Simulation summary

[HSE06] cubic Ag₃VTe₄ [P-43m], +1% isotropic strain within the (110) plane: calculated band gap = 1.33 eV
[WC] trigonal TlGeGaF₆ [P3], in the TlSnGaF₆ lattice: calculated band gap = 4.33 eV
[rVV10] monoclinic Sb₄AsPS₄ [Cm]: calculated band gap = 0.19 eV
[HSEsol] Al3BAs4 [Amm2], on the lattice of Al3BP4: calculated band gap = 1.19 eV
[optB88-vdW] TiTaN2 [P-3m1], on the lattice of HfTaN2: calculated band gap = 0.00 eV
[PBEsol+D3(BJ)] tetragonal ordered CdSn₀.₅Si₀.₅Sb₂ [I-42m]: calculated band gap = 0.00 eV
[rev-vdW-DF2] cubic ZrRu₂Sn [Fm-3m]: calculated band gap = 0.00 eV
[HSE06] trigonal ordered Cd₀.₅Zn₀.₅S₀.₈₇₅Se₀.₁₂₅ [P3m1]: calculated band gap = 1.77 eV
[HSE06] orthorhombic ordered CaSe₀.₂₅Te₀.₇₅ [Cmmm], [010] axis strained uniaxially by -3%: calculated band gap = 2.25 eV
[HSE06] BiTaO4 [Pnc2]: calculated band gap = 4.48 eV; vs measured: BiTaO4 (phase not stated): band gap = 2.6 eV
[HSE06] orthorhombic Sr₂HfSe₄ [Pbam]: calculated band gap = 1.87 eV
[DD-RSH-CAM] tetragonal YInO₂S [P4mm]: calculated band gap = 3.89 eV
[HSE06] tetragonal CuY₂ScN [P4/mmm]: calculated band gap = 0.00 eV
[RS-DDH] rhombohedral barium titanate, +1% isotropic strain within the (10-10) plane: calculated band gap = 3.88 eV; vs measured: unstrained BaTiO3 (P4mm): band gap = 3.25 eV
[HISS] orthorhombic Ni₅Sn [Cmmm] (remark: doubtful: the cell isn't fully relaxed): calculated band gap = 0.00 eV
[HSE06] rhombohedral Cd₄PbS₄Se [R3m]: calculated band gap = 1.86 eV
[TPSSh] half-Heusler ScRhTe, under biaxial strain of +2.25% in the (001) plane, other dimensions fixed: calculated band gap = 0.67 eV
[PBE0-1/3] tetragonal lead titanate, sheared by +1.2% between the [100] and [001] axes: calculated band gap = 4.36 eV
[rev-vdW-DF2] cubic molybdenum dinitride [Fd-3m]: calculated band gap = 0.16 eV
[DD-r²SCANH] tetragonal CsNaOsO₄ [I-4]: calculated band gap = 4.98 eV
[vdW-DF-cx] tetragonal NaLaVO₄ [P4/nmm] (remark: not the ground state): calculated band gap = 0.00 eV
[HSE06] orthorhombic ScTiPt₂ [Pmma]: calculated band gap = 0.00 eV
[HSE06] orthorhombic SnGe₂C [Pmm2]: calculated band gap = 0.00 eV
[r²SCAN+D3(BJ)-ATM+SOC] rhombohedral VSn₂S₃Se₃ [R3], -1.2% isotropic strain within the (0001) plane: calculated band gap = 0.00 eV